Calculated properties

- a-In–Ga–Zn–O with cation ratio In:Ga:Zn = 5:1:6, In atom (bonded to 6 O at 2.13 to 2.23 Å), defect-free quenched configuration #2: HSE06 on r2SCAN geometries (remark: such values missed their lab check, which had only other elements; a learned potential made the glass) C_Q (e²qQ/h) of ¹¹⁵In -107 MHz